Calculations on the aqueous cleavage of the Si-B bond of SiH2(OH)-BH3⁻ (a cluster model of boron-doped silicon) by water (helped by H3PO4) (adduct-free direct pathway, 1 M etchant, 3 added explicit waters) with r²SCAN-D4/SMD//B3LYP-D4 (remark: this method missed its lab check) yield a Gibbs energy barrier at 25 °C (largest rise from the reactants or any minimum reached first) of 59.8 kJ/mol and a log10 of the Eyring rate per bond in s⁻¹ (25 °C, 1 mol/L of etchant) of 2.3.
With LAK on r²SCAN geometries, we obtain for the P42/mnm phase of SnO2 in which bromine substitutes for 1.04% of the oxygen atoms (5.7×10²⁰ dopants per cm³) (neutral dopants in a periodic supercell, undoped r2SCAN lattice parameters, C2v site symmetry, without SOC) (remark: not checked against measurements; another form is close in energy, and other methods may prefer it) a shift of the valence band edge on doping (aligned at the host's cores) of -0.007 eV, a spectral weight kept by the valence band edge of 96 %, a share of the valence band edge on Br of 1.1 %, a shift of the conduction band edge on doping (aligned at the host's cores) of -0.013 eV, a spectral weight kept by the conduction band edge of 98 % and a share of the conduction band edge on Br of 0.6 %.
With PBEsol on HSE06 geometries, we obtain for La on Zr's site next to a vacancy of O in monoclinic ZrO2 (P21/c) (charge -2, spin 1/2, on the O site with 3 Zr at a mean 2.09 Å, about C1 symmetry, nucleus: Zr with 6 O at 2.16 to 2.46 Å, with the most spin) (remark: hardly checked against measurements for such a metal; much of the isotropic part may be the PAW potential's error; the isotropic part is numerically unsure by about 3 MHz; the orbital term is left out, and may be large; the isotropic part lacks core polarization) an isotropic ⁹¹Zr hyperfine coupling a of -34.2 MHz.
With HSE06 ΔSCF on r²SCAN+rVV10 geometries, we obtain for a surface Ga atom (bonded to 3 O, and to N of the adsorbate; 0.1 Å below the adsorbate-free surface's top heavy atom) beside intact adsorbed pyridine on pristine (010) facet of β-phase Ga2O3 (areal coverage of 0.73 per square nanometer) (remark: its lab check passed, but had no case like this; the surface is metastable, as it has a lower form) a core-level Ga 2p3/2 binding-energy shift (relative to the substrate's own line) of -0.13 eV.
With r²SCAN on r²SCAN+rVV10 geometries, we obtain for the adsorbed product of the step O-H* + O-Si(SiCl3)Cl2* → (O)2Si(SiCl3)Cl* + HCl (earlier: Si2Cl6 binds at O-H and loses Cl as HCl; SiCl3 = trichlorosilyl) on Si(100)-(2×1) with every dimer capped by one OH and one H, the OH groups aligned on one side of the row (areal coverage of 0.85 per square nanometer) (remark: the surface is metastable, as it has a lower form; the product may have lower forms) a shift of the vacuum level by the adsorbate (relative to the adsorbate-free surface) of 0.59 eV.
With HSE, we obtain for a single O vacancy in the near-interface region of an amorphous SiO2/(-201)-oriented β-Ga2O3 structure (d = 3.0 Å from interface 1 into a-SiO2, local coordination 2 × Si) (remark: one site in one model; not converged with the cell's size; this method missed its lab check) an effective correlation energy U (charge +1) of -2.80 eV.
Calculations on the band of the torsion of SH bonded to Zn (mixed with the torsion of SH2 bonded to Zn; the lower in wavenumber of 2 such; one mode per cell) on zincblende ZnS(110) surface with one H2S adsorbed per surface Zn atom and 1/3 of the molecules dissociated to SH + H (A_cell = 1.2 nm²) with r²SCAN+rVV10 (remark: not checked against measurements) yield an infrared intensity (per cell, field normal to the surface) of 0.0 km/mol.
Calculations on an O atom (bonded to 3 In and 1 Zn; 3.47 Å from the defect) at interstitial H (charge -1; as a hydroxyl; nearest metals Zn at 2.6 Å, In at 2.8 Å, Ga at 2.8 Å, In at 2.8 Å and Zn at 2.9 Å) in amorphous In-Ga-Zn-O (In:Ga:Zn = 3:1:2) with r²SCAN (remark: such values missed their lab check; a learned potential made the glass; it may ionize in a larger cell; metals trap two of the electrons, and in HSE06 such forms are almost never as stable as charge +1) yield a quadrupole coupling C_Q of ¹⁷O of 3.99 MHz and a field-gradient asymmetry η of 0.14.
Calculations on an O atom (neighbours Zn at 1.91 Å (which has 4 O), In at 2.09 Å (5 O), In at 2.21 Å (5 O), In at 2.46 Å (5 O); 2.91 Å from the defect) at an O vacancy holding one H (charge +1; as H on metal; the missing O was bonded to 3 In and 2 Zn; nearest metals Zn at 1.9 Å, In at 2.1 Å, In at 2.5 Å, In at 2.7 Å and Zn at 2.7 Å) in amorphous ternary oxide containing indium and zinc in a mole ratio of 1 to 2 with HSE06 on r²SCAN geometries (remark: such values missed their lab check; a learned potential made the glass) yield a quadrupole coupling C_Q of ¹⁷O of -4.14 MHz and a field-gradient asymmetry η of 0.84.
With GGA-PBEsol, we obtain for an ordered alloy with Mg substituting for 1 of 16 Cu atoms in copper (Cu) (Fm-3m, no. 225) (neutral Cu15Mg cell of space group Im-3m, uniaxial tension along [110], other stress components relaxed) (remark: not checked against measurements; earlier instabilities weren't tested) an ideal tensile strength (first peak of the true stress) of 4.84 GPa, an engineering tensile strain at the peak stress of 6.9 % and a change in the ideal tensile strength from the pure host's of -14.7 %.
Calculations on carbon on the oxygen site with added fluorine near the interface of a-HfO2 on a-InGaZnO4 (depth in a-InGaZnO4 = 0.9 Å, relative to interface 1) with HSE (remark: one site in one model; shallow levels aren't counted; includes a wider rearrangement of the stack) yield a stable charge across the gap of amorphous InGaZnO4 of 5 e.
With r²SCAN+rVV10, we obtain for the reaction Hf(dmae)2* + 2 F* → Hf vacancy + HfF2(dmae)2(g) (dmae = 2-dimethylaminoethoxide) at a top Hf atom (originally bonded to 6 F) on HfF4(100) surface (A = 1.52 nm² per surface cell) (remark: not checked against measurements; a state may be metastable) a desorption energy of the etch product of 4.32 eV.
With r²SCAN on r²SCAN+rVV10 geometries, we obtain for one Kr atom in amorphous TiSi2O6 (at one cell's bottleneck, in a ring of 3 Ti, 4 Si and 7 O atoms, centred 2.19 Å from the nearest atom of the undisturbed glass, closest contact Kr to O 2.66 Å) (remark: not checked against measurements; a learned potential made the glass; counted from a lower form of the glass) a barrier to diffusion (highest point of the easiest path through the glass, relative to the lowest site) of 1.94 eV.
With RPBE, we obtain for V_O near the interfaces of SiO2 on the two polar faces of 4H-SiC (3.5 Å into the amorphous SiO2 from interface 1, the Si face, (0001), of 4H-SiC against SiO2, total charge 0, reaction: Si-Si + NH3 → Si-NH2 + H-Si) (remark: one path at one site in one model; the bonds that change differ from those named; not checked against measurements) a reaction energy (final less initial state) of 0.09 eV.
Calculations on diffusion of the Si self-interstitial in bulk B20 CoSi with GGA-PBEsol (remark: the same calculation in r2SCAN missed its lab check; the defect's lowest form includes an antisite, and might come apart) yield a migration barrier of 0.77 eV.
Calculations on interstitial C at the 1/2⟨111⟩ edge dislocation in W (Im-3m) (Burgers vector 1/2⟨111⟩, line along ⟨112⟩, glide plane (110), one defect per 7.7 Å of line) with GGA-PBEsol yield a distance of its best site from the core's centre of 1.5 Å.